B3LYP-D4/C-PCM with no outer waters predicts that aqueous [HfCl2(OH)4]²⁻ (octahedral, singlet) has a bond distance between Hf and Cl of 2.655 Å, a smallest Hf–O bond length to a hydroxido ligand of 2.048 Å and a Hf–OH bond length (max) of 2.072 Å.
B3LYP-D4/C-PCM with no outer waters gives [HfCl2(OH)2(H2O)2] in aqueous solution (distorted octahedron, spin multiplicity 1) a bond distance between Hf and Cl of 2.498 Å, a d(Hf–OH) of 1.968 Å, a shortest Hf–OH2 bond length of 2.315 Å and a length of the longest hafnium–water bond of 2.323 Å.